{"compound": "strontium carbonate", "space_group": "P63/mmc, no. 194", "system": "(11-22)-oriented surface", "method": "DFT (r2SCAN)", "ionization energy [eV]": 5.2}
{"compound": "Rb2Sr2Au3Bi", "space_group": "R-3m, no. 166", "system": "(0001)-oriented surface", "method": "r²SCAN+rVV10", "ionization energy [eV]": 2.2}
{"compound": "CuFe2HfC2O4F12", "space_group": "C2/c, no. 15", "system": "(100)-oriented surface", "method": "r²SCAN+rVV10", "ionization energy [eV]": 8.3}
{"compound": "RbAlSiTe4", "space_group": "I222, no. 23", "system": "(010)-oriented surface", "method": "DFT (r2SCAN)", "ionization energy [eV]": 5.3}
{"compound": "akimotoite (magnesium metasilicate)", "system": "(0001)-oriented surface", "method": "DFT (r2SCAN)", "ionization energy [eV]": 5.2}
{"compound": "La3Cu2InO9", "space_group": "P-3c1", "system": "(10-14) surface", "method": "r²SCAN+U", "ionization energy [eV]": 5.9}
{"compound": "germanium disulfide", "space_group": "Fd-3m, no. 227", "system": "(100)-oriented surface", "method": "DFT (r2SCAN)", "ionization energy [eV]": 6.3}
{"compound": "ScBN2", "space_group": "I-42d, no. 122", "system": "(110)-oriented surface", "method": "DFT (r2SCAN)", "ionization energy [eV]": 3.7}
{"compound": "NaAlTe2", "space_group": "C2/m, no. 12", "system": "(001)-oriented surface", "method": "DFT (r2SCAN)", "ionization energy [eV]": 5.0}
{"compound": "ordered Ge0.625Si0.375O2", "space_group": "Cmmm, no. 65", "system": "(100)-oriented surface", "method": "DFT (r2SCAN)", "ionization energy [eV]": 8.2}
{"compound": "AlGeSe", "space_group": "P-3m1", "system": "(0001) surface", "method": "r²SCAN+rVV10", "ionization energy [eV]": 4.5}
{"compound": "SrFe2O4", "space_group": "P21", "system": "(100) surface", "method": "r²SCAN+U", "ionization energy [eV]": 4.7}
{"compound": "HP3-silicon disulfide", "system": "(110)-oriented surface", "method": "DFT (r2SCAN)", "ionization energy [eV]": 7.0}
{"compound": "CsRb2Ag3Bi2", "space_group": "R-3m", "system": "(0001) surface", "method": "DFT (r2SCAN)", "ionization energy [eV]": 2.8}
{"compound": "cobalt carbonate", "space_group": "R-3c, no. 167", "system": "(10-14)-oriented surface", "method": "DFT (r2SCAN)", "ionization energy [eV]": 6.0}
{"compound": "In5BiSb3As", "space_group": "R3m, no. 160", "system": "(11-20)-oriented surface", "method": "r²SCAN+rVV10", "ionization energy [eV]": 4.8}
{"compound": "zinc silicon nitride", "space_group": "R-3m, no. 166", "system": "(01-12)-oriented surface", "method": "DFT (r2SCAN)", "ionization energy [eV]": 5.0}
{"compound": "wakefieldite (yttrium orthovanadate)", "system": "(100)-oriented surface", "method": "DFT (r2SCAN)", "ionization energy [eV]": 7.6}
{"compound": "Bi2Po2S", "space_group": "R-3m, no. 166", "system": "(0001)-oriented surface", "method": "r²SCAN+D4", "ionization energy [eV]": 5.1}
{"compound": "Si3N4", "space_group": "I-42m", "system": "(110) surface", "method": "DFT (r2SCAN)", "ionization energy [eV]": 7.5}
{"compound": "Ca2MgMn2P2O2", "space_group": "I4/mmm, no. 139", "system": "(107)-oriented surface", "method": "DFT (r2SCAN)", "ionization energy [eV]": 3.4}
{"compound": "monoclinic manganese metavanadate", "system": "(10-1)-oriented surface", "method": "r²SCAN+U", "ionization energy [eV]": 6.6}
{"compound": "cubic potassium hexahydridosilicate", "system": "(111)-oriented surface", "method": "DFT (r2SCAN)", "ionization energy [eV]": 4.0}
{"compound": "Be4SiN4", "space_group": "P2/m, no. 10", "system": "(10-1)-oriented surface", "method": "DFT (r2SCAN)", "ionization energy [eV]": 4.3}
{"compound": "Zn2BeIn4Te9", "space_group": "C2", "system": "(10-3) surface", "method": "r²SCAN+rVV10", "ionization energy [eV]": 5.4}
{"compound": "Bi2OS2", "space_group": "P4/nmm, no. 129", "system": "(001)-oriented surface", "method": "r²SCAN+rVV10", "ionization energy [eV]": 5.1}
{"compound": "K3AsSe2S2", "space_group": "Pnma, no. 62", "system": "(010)-oriented surface", "method": "DFT (r2SCAN)", "ionization energy [eV]": 4.4}
{"compound": "cesium cyanide", "space_group": "R3m, no. 160", "system": "(11-20)-oriented surface", "method": "DFT (r2SCAN)", "ionization energy [eV]": 6.0}
{"compound": "AgThNTe", "space_group": "P4/nmm, no. 129", "system": "(102)-oriented surface", "method": "DFT (r2SCAN)", "ionization energy [eV]": 4.1}
{"compound": "ordered Mg0.25Zn0.75Se", "space_group": "Pmn21, no. 31", "system": "(110)-oriented surface", "method": "DFT (r2SCAN)", "ionization energy [eV]": 6.3}
{"compound": "1T-Sc2CCl2", "system": "(0001)-oriented surface", "method": "r²SCAN+rVV10", "ionization energy [eV]": 6.2}
{"compound": "CsLi2As", "space_group": "I41/amd, no. 141", "system": "(111)-oriented surface", "method": "DFT (r2SCAN)", "ionization energy [eV]": 2.3}